Calculated properties

compound	space group	functional	bulk modulus [GPa]
Sc2AlN3	C2/m	PET-OMat-S (machine-learned potential)	209